Simulation summary

| Compound | Space group | Theory | Remark | Result |
|---|---|---|---|---|
| Al0.75Ga0.25As/In0.375Al0.25Ga0.375As0.125P0.875 heterostructure on a (001) AlAs substrate | - | HSE06 + SOC | - | conduction band lineup (In0.375Al0.25Ga0.375As0.125P0.875 measured from Al0.75Ga0.25As) 0.0297 eV; valence band lineup (Al0.75Ga0.25As measured from In0.375Al0.25Ga0.375As0.125P0.875) 0.102 eV; theoretical Eg(Al0.75Ga0.25As) 1.97 eV; theoretical Eg(In0.375Al0.25Ga0.375As0.125P0.875) 2.10 eV |
| cubic tin telluride (111)/rhombohedral gallium oxide (0001) interface | - | r²SCAN+rVV10 | - | interface separation energy 0.657 J m⁻²; shortest nearest-neighbor distance across the interface 2.28 Å; interface dipole potential step ΔV 0.290 eV |
| MnGa2 | P4/mmm | DFT-r2SCAN | - | crystallographic density Dx 6.60 g/cm3; energy above the convex hull of competing phases 19 meV per atom; cohesive energy Ec 3.13 eV per atom; Fermi-level density of states 0.50 per eV per atom |
| rhodium germanide/gallium phosphide (001) | - | r²SCAN with HSE06 band edges | this method failed a lab check: a barrier's change between two contacts on one III–V crystal; this method failed a lab check: a barrier's change between two nitrides or other such compounds on Si or Ge | electron Schottky barrier 1.35 eV; hole Schottky barrier 0.881 eV |